Calculated properties

Ti2AlC (space group P63/mmc), P trapped at a vacancy of Al, P next to 6 Ti and 6 Al by DFT-r2SCAN => ħω_min of the three P normal modes (frozen host) 16 meV, P vibrational energy ħω (middle of three modes, frozen host lattice) 16 meV, highest of the three localised-mode energies of phosphorus (frozen host) 28 meV
platinum (Pt) (space group Fm-3m), P diffusing interstitially, at the highest saddle for diffusion in three dimensions, P next to 7 Pt by DFT-r2SCAN (remark: run without spin, though r2SCAN would give the crystal moments) => lower P vibrational frequency ħω normal to the jump path in a rigid host lattice 66 meV, higher P vibrational frequency ħω normal to the jump path in a rigid host lattice 66 meV
Mo3Al (space group Pm-3n), P(i) center, most stable site, P next to 3 Mo and 2 Al, host Mo displaced off the lattice sites by DFT-r2SCAN => ħω_min of the three P normal modes (frozen host) 37 meV, P vibrational energy ħω (middle of three modes, frozen host lattice) 40 meV, highest of the three localised-mode energies of phosphorus (frozen host) 73 meV
Ni2Al3 (space group P-3m1), phosphorus trapped by the aluminum vacancy, the lowest of the inequivalent Al sites, P next to 5 Ni and 6 Al by DFT-r2SCAN => ħω_min of the three P normal modes (frozen host) 27 meV, P vibrational energy ħω (middle of three modes, frozen host lattice) 27 meV, highest of the three localised-mode energies of phosphorus (frozen host) 36 meV